First-principles data

hybrid DFT (HSE06) predicts that a •C≡Si3 center with F added close to the SiO<sub>2</sub>/4H-SiC{0001} interface of model 2 (1.0 Å into the 4H-SiC from its (000-1) carbon-face interface with SiO<sub>2</sub> (interface 2)) (remark: one site in one model; shallow levels aren't counted; a lower structure may be missing) has a stable charge across the gap of 4H-SiC of 0.00 e.